Simulation summary

Q: What does DFT (LDA) give for a neutral vacancy on the Se sublattice (site 2 of 6) in a sheet of Bi₃SbSe₆ (20-atom supercell) (remark: doubtful)?
A: The electron affinity χ is 4.92 eV.

Q: What does DFT-PBEsol give for a neutral vacancy on the K sublattice in Be₂KBO₃F₂ (R32) (36-atom supercell)?
A: The total spin magnetic moment of the cell is 0.996 μB and the maximum local spin moment is 0.105 μB.